First-principles data

Compound	Symmetry	System	Method	Remark	Result
rutile GeO2	-	Mn(Ge), charge 0, spin 3/2, about D2h symmetry, nucleus: O with 2 Ge at 1.87 to 1.91 Å and 1 Mn at 1.88 Å, 1.88 Å from the atom with the most spin, mean of 4 alike	HSE06 hybrid DFT	-	principal ¹⁷O hyperfine value (smallest in size) 0.84 MHz; principal ¹⁷O hyperfine value (middle in size) -5.45 MHz; principal ¹⁷O hyperfine value (largest in size) 7.05 MHz; core-polarization part of the isotropic ¹⁷O hyperfine coupling 0.02 MHz
amorphous Ga-Zn-O with Ga:Zn = 2:1	-	H atom (neighbours Ga at 1.62 Å (which has 3 O), Ga at 1.75 Å (4 O); nearest O at 2.53 and 2.58 Å) at an O vacancy with one H 3.6 Å away (charge 0; as H on metal; the missing O was bonded to 2 Ga and 1 Zn; the metals nearest to the vacant site are Ga at 1.6 Å, Ga at 1.8 Å, Zn at 2.1 Å, Ga at 3.2 Å and Ga at 3.3 Å)	LAK on r2SCAN geometries	not checked against measurements; a learned potential made the glass; this form is never the stable one in HSE06	isotropic ¹H hyperfine coupling 1.1 MHz; principal ¹H hyperfine value (smallest in size) 0.2 MHz; principal ¹H hyperfine value (middle in size) 0.6 MHz; principal ¹H hyperfine value (largest in size) 2.6 MHz
Ru36W24N40 in amorphous form	-	melt-and-quench method	DFT (PBEsol)	a learned potential made the glass	shortest distance from W to the nearest W 2.63 Å; shortest distance from W to the nearest Ru 2.38 Å; shortest distance from W to the nearest N 1.84 Å; shortest distance from Ru to the nearest Ru 2.39 Å; shortest distance from Ru to the nearest N 1.89 Å; shortest distance from N to the nearest N 2.38 Å
amorphous In-Zn oxide (In:Zn = 1:2)	-	In atom (bonded to 6 O at 2.06 to 2.22 Å), defect-free, quenched sample 5	HSE06 on r2SCAN geometries	such values missed their lab check, which had only other elements; a learned potential made the glass	quadrupole coupling C_Q of ¹¹⁵In -168 MHz
vitreous As2Se3	-	reaction As-Se + HF → As-F + H-Se of one molecule with one As-Se bond, for one representative 2.4 Å As–Se bond, attacked As coordinated by 3 Se, leaving Se by 2 As, As–Se–As angle 106°	rev-vdW-DF2 on r2SCAN+rVV10 geometries	the same calculation in r2SCAN+rVV10 missed its lab check on reaction energies; a learned potential made the glass	reaction energy (from the free gas and the empty glass, negative if favourable) 0.43 eV
reduced-density amorphous InGaZnO4 (ρ = 5.24 g cm⁻³)	-	Zn atom (neighbours O at 1.96, 2.05, 2.06 and 2.07 Å; nearest metal In at 3.10 Å; 2.22 Å from the defect) at an O vacancy with one H 2.5 Å away (charge 0; as H on metal; the missing O was bonded to 1 In, 1 Ga and 1 Zn; the metals nearest to the vacant site are In at 2.0 Å, Zn at 2.2 Å, In at 2.6 Å, Ga at 3.1 Å and Zn at 3.1 Å)	LAK on r2SCAN geometries	a learned potential made the glass; this form is never the stable one in HSE06	net s spin on the atom (in its PAW sphere) 0.004 electrons; net p spin on the atom (in its PAW sphere) 0.015 electrons; net d spin on the atom (in its PAW sphere) 0.017 electrons
otherwise clean GaP(110)	-	reaction AsH3(g) + Cl* → AsH2* + HCl(g) (exchange with a surface group; the molecule's H atom bonds to the surface group's Cl atom, and the rest of the molecule stays on the surface) at a surface Ga atom, one P neighbour carrying H, 1.25 nm² slab cell	r2SCAN+rVV10	its k-points omit Γ, so the gap may be too wide	computed gap of the thin slab with its surface states (before the step) 1.91 eV; computed gap of the thin slab with its surface states (at the transition state) 1.88 eV; computed gap of the thin slab with its surface states (after the step, with any gaseous product gone) 1.74 eV
ordered Hf0.5Zr0.5O2	Pc	W(Hf)–V(O) pair, polar orthorhombic phase, Hf and Zr in alternate (001) planes, charge 0, spin 1, on the O site with 2 Hf and 2 Zr at a mean 2.19 Å, about C1 symmetry, nucleus: Hf with 7 O at 2.05 to 2.25 Å, 3.49 Å from the atom with the most spin	HSE06 hybrid DFT	-	net spin on the atom (in its Voronoi cell) 0.004 electrons; net d spin on the atom (in its PAW sphere) 0.003 electrons
AlN(0001) with 0.75 F per top-layer Al atom	-	C atom (in C2H6In; bonded to 3 H and In) of reacted InMe3 (split into C2H6In (on Al and F) and CH3 (on Al)), adsorbate coverage of 1.00 per nm²	r2SCAN ΔSCF on r2SCAN+rVV10 geometries	its lab check passed, but had no case like this; the slab has an unscreened polarization field; the slab's own field lowers the top's lines by roughly 0.55 eV against the substrate's; other products may be lower	core-level C 1s binding energy (from the vacuum level of the adsorbate-free surface, calibrated to one measured line) 290.11 eV
one Ge adatom on H/Si(100)-(2×1) with H–Si–Si–H dimers	-	-	transition-state theory on HSE06//r2SCAN+rVV10	the same calculation in r2SCAN+rVV10 missed its lab check on barriers; the prefactor is assumed, and may be tenfold off	rate per path of hopping in the second easiest direction (25 °C) 3e-11 s⁻¹; rate per path of hopping in the second easiest direction (100 °C) 1.8e-06 s⁻¹; rate per path of hopping in the second easiest direction (250 °C) 0.57 s⁻¹; rate per path of hopping in the second easiest direction (400 °C) 660 s⁻¹
AuAl2	Fm-3m	Bi migration by the vacancy mechanism, on Al's site, paired with a vacancy of Al	r2SCAN meta-GGA	not checked against measurements; an upper bound; activation energies built on it missed their lab check	migration barrier (in all three dimensions) 1.15 eV; top of the highest hop in which the guest moves (above the lowest guest-vacancy pair) 0.94 eV
N2H4 on clean GaAs(110)	-	not dissociated, surface concentration 0.74E14 cm-2	HSE06-D3//r2SCAN+rVV10	the same calculation in r2SCAN+rVV10 missed its lab check	adsorption energy (negative if bound) -1.46 eV
4H-SiC	-	Al(Si)–B(C) pair, 4H polytype, charge -1, spin 1/2, on the hexagonal site of Si and the quasi-cubic site of C, about Cs symmetry, nucleus: C with 4 Si at 1.88 to 1.90 Å, 2.99 Å from the atom with the most spin	HSE06 hybrid DFT	-	principal ¹³C hyperfine value (smallest in size) 10.7 MHz; principal ¹³C hyperfine value (middle in size) 11.0 MHz; principal ¹³C hyperfine value (largest in size) 22.7 MHz; core-polarization part of the isotropic ¹³C hyperfine coupling -4.03 MHz
reaction Rh(EtCp)(chd)* + O* → Rh(cyclo[C(CHCH3)CHCHCHCH])(chd)* + OH* on Rh(111) precovered with 7.6 O per nm²	-	1.57 nm² cell, chd: 1,3-cyclohexadiene	rev-vdW-DF2	the layer has a lower arrangement that the search missed; the layer rearranges into a lower form than its reference; the search may have missed a lower arrangement of the layer	C-H distance in the transition state (breaking bond) 1.40 Å; H-O distance in the transition state (forming bond) 1.21 Å; magnitude of the transition state's imaginary frequency (rigid slab) 1287 cm-1; net Bader charge on the adsorbate in the transition state 0.11 e; zero-point correction to the forward barrier -0.19 eV
ferroelectric LiNbO3	R3c	Ba(Nb)	r2SCAN with HSE06 band edges	the host's gap is unsure; the carriers probably lie mostly on the host's atoms	transition level above valence band (+3/+1) 1.56 eV; transition level below conduction band (+3/+1) 3.47 eV; transition level above valence band (+1/-1) 1.82 eV; transition level below conduction band (+1/-1) 3.21 eV; transition level above valence band (-1/-3) 2.11 eV; transition level below conduction band (-1/-3) 2.92 eV
α-Al2O3	-	N(O)–Zn(Al) pair, charge 0, spin 1, about C1 symmetry, nucleus: O with 3 Al at 1.83 to 1.93 Å and 1 Zn at 2.14 Å, 2.68 Å from the atom with the most spin	HSE06 hybrid DFT	-	isotropic ¹⁷O hyperfine coupling a -8.79 MHz; axial ¹⁷O hyperfine coupling b (A∥ = a + 2b) -6.20 MHz; quadrupole coupling eQVzz/h of ¹⁷O 2.15 MHz; field-gradient asymmetry η 0.66; net spin on the atom (in its Voronoi cell) 0.070 electrons; net s spin on the atom (in its PAW sphere) 0.003 electrons
V_O with added N near the a-La2O3/a-SiO2 interface	-	z = 1.8 Å into amorphous La2O3, with z = 0 at interface 1	r2SCAN meta-GGA	one site in one model; a metastable level in HSE06; includes a wider rearrangement of the stack; the same calculation in HSE06 missed its lab check	transition level above valence band of amorphous La2O3 (+2/+1) 1.37 eV; transition level above valence band of amorphous La2O3 (+1/0) 2.34 eV
H-covered Ge(111)	-	reaction CH3(g) + H* → CH4(g) (abstraction by a radical) at a surface Ge atom, 1.25 nm² cell	r2SCAN+rVV10	not checked against measurements	adsorption energy before reaction (negative if bound) -0.08 eV; reaction energy (from the separated reactants to the separated products) -1.51 eV
uncovered (111) face of copper	-	Co atom (bonded to 3 C and N, and to 3 Cu of the surface) of intact adsorbed Co(CO)3(NO), adsorbate coverage of 1.14 per nm²	RPBE ΔSCF on r2SCAN+rVV10 geometries	not checked against measurements; less sure for a transition metal in a compound	core-level Co 2p3/2 binding-energy shift (relative to Co bonded to N and 3 C in gaseous Co(CO)3(NO), after adding the adsorbate-free surface's work function) -3.34 eV
bare Ir(111)	-	ordered monolayer of the alkyne C12H5F17 (R-C≡CH → RCC* + ½ H2, R = 1H,1H,2H,2H-perfluorodecyl), 3.14 molecules per nm², 2 per cell	BEEF-vdW on rev-vdW-DF2 geometries	not checked against measurements; a thicker slab probably binds a little more strongly	reaction energy per molecule (from the uncoated surface and the gas, negative if favourable) -2.14 eV
surface reaction SiHN(C(CH3)(NCH3))(CH3)(ads) → Me-amd(ads) + SiH(ads) on CoSi2(110) (Co/Si termination)	-	Me-amd: N,N'-dimethylacetamidinate	rev-vdW-DF2	this method missed its lab check; the barrier may be too low, as DFT didn't follow the whole path; an earlier saddle may be higher	activation barrier from the adsorbed reactant 0.31 eV
zircon-type HfSiO4	-	B(Si)–Y(Hf) pair, charge -1, spin 1/2, about Cs symmetry, nucleus: Y with 8 O at 2.22 to 2.44 Å, part of the defect, 2.44 Å from the atom with the most spin	r2SCAN on HSE06 geometries	the isotropic part lacks core polarization	isotropic ⁸⁹Y hyperfine coupling a -11.3 MHz; axial ⁸⁹Y hyperfine coupling b (A∥ = a + 2b) -3.18 MHz
β-Si3N4(0001) with surface densities of 6.0 nm⁻² for OH and 6.0 nm⁻² for NH	-	ordered monolayer of the silanetriol C6H3F5O3Si (O-H* + R-Si(OH)3 → O-Si(OH)2R* + H2O, R = pentafluorophenyl), coverage 2 molecules nm⁻², 1 per surface cell	rev-vdW-DF2	this kind of calculation missed its lab check; such changes were mostly too negative; the silanes aren't cross-linked	change in work function on coating (the step in the vacuum level, with no band bending) -1.22 eV
reaction of Si(CH3)3(OH) with H2O to form Si(CH3)2(OH)2 and CH4 in the gas phase	-	-	transition-state theory with Eckart tunneling on ωB97M-V//ωB97X-D3(BJ)	this method missed its lab check on rates	log10 of the reaction probability per collision (100 °C, high-pressure limit) -29.8; log10 of the reaction probability per collision (200 °C, high-pressure limit) -24.8; log10 of the reaction probability per collision (300 °C, high-pressure limit) -21.5; log10 of the reaction probability per collision (400 °C, high-pressure limit) -19.1
amorphous In-Ga-Zn oxide (In:Ga:Zn = 3:2:1)	-	Ga atom (bonded to 5 O; 3.42 Å from the defect) at interstitial H (charge +1; as a hydroxyl; nearest metals Zn at 2.4 Å, In at 2.6 Å, Zn at 2.8 Å, Ga at 3.2 Å and Ga at 3.4 Å)	LAK on r2SCAN geometries	such values missed their lab check; a learned potential made the glass	quadrupole coupling C_Q of ⁷¹Ga 20.8 MHz
clean Ni(111) single-crystal surface	-	ordered monolayer of the phosphonic acid C10H6F17O3P (R-PO(OH)2 → RPO3H* + ½ H2, R = 1H,1H,2H,2H-perfluorodecyl), coverage 2.75 molecules nm⁻², 1 per surface cell	rev-vdW-DF2	-	number of gauche bonds in the tails 0 per cell; mean number of bonds to the surface 3 per molecule; mean bond length from the molecule's O to the surface's Ni 2.04 Å
gaseous YCl2(NHtBu)	-	name: (tert-butylamido)dichloroyttrium	binary-encounter-Bethe (BEB) theory on G0W0 levels//ωB97X-D3(BJ)	not checked against measurements	total electron-impact ionization cross section at 10 eV 0.135 Å²; total electron-impact ionization cross section at 12 eV 0.836 Å²; total electron-impact ionization cross section at 15 eV 4.12 Å²; total electron-impact ionization cross section at 20 eV 10.1 Å²; total electron-impact ionization cross section at 30 eV 18.1 Å²; total electron-impact ionization cross section at 50 eV 24.5 Å²
rhombohedral perovskite LaAlO3	-	migration of the Sb interstitial, path: the lowest for long-range travel, charge +3	r2SCAN meta-GGA	rough, as the host's stress is far from linear; a rival form or path lies close; an unconfirmed saddle; it may have changed its form; not checked against measurements	migration barrier at +1% strain under uniaxial stress along [100] in the most favourable orientation 1.819 eV
OH-terminated m-HfO2(-111) (terminal OH: 2.3 nm⁻², bridging OH: 2.3 nm⁻²)	-	Cl atom (in Cl5W; bonded to W; Cl-W 2.28 Å; one of 2 alike) of reacted WCl6 (split into Cl5W (on Hf and O) and Cl (on Hf)), adsorbate coverage of 0.76 per nm²	r2SCAN ΔSCF on r2SCAN+rVV10 geometries	its lab check passed, but had no case like this; other products may be lower; less sure, as electrons probably drifted into a level that the hole pulls down	core-level Cl 2p3/2 binding energy (from the vacuum level of the adsorbate-free surface, calibrated to one measured line) 204.38 eV
(-111)-oriented monoclinic ZrO2 after surface hydroxylation (4.5 × 10¹⁴ OH/cm² in bridging sites)	-	O atom (in OS; bonded to S, and to Zr of the surface) of reacted SOCl2 (split into OS (on O and Zr), HCl (with H from the slab, on Zr) and Cl (on Zr)), adsorbate coverage of 0.75 per nm²	HSE06 ΔSCF on r2SCAN+rVV10 geometries	not checked against measurements; other products may be lower	core-level O 1s binding-energy shift (relative to O bonded to S in gaseous SOCl2) -2.42 eV
hexagonal La2O3	P-3m1	Ni on La's site, charge -2, spin 1/2, about C1 symmetry, nucleus: La with 7 O at 2.37 to 2.75 Å, 4.63 Å from the atom with the most spin	PBEsol on HSE06 geometries	hardly checked against measurements for such a metal; the isotropic part lacks core polarization	isotropic ¹³⁹La hyperfine coupling a 20.9 MHz; axial ¹³⁹La hyperfine coupling b (A∥ = a + 2b) 4.20 MHz
rutile TiO2	-	Pt(Ti), charge +2, spin 1, about C1 symmetry, nucleus: O with 1 Pt at 1.96 Å and 2 Ti at 1.97 to 1.99 Å, 2.52 Å from the atom with the most spin, mean of 2 alike	r2SCAN on HSE06 geometries	-	quadrupole coupling eQVzz/h of ¹⁷O -5.46 MHz; net spin on the atom (in its Voronoi cell) 0.099 electrons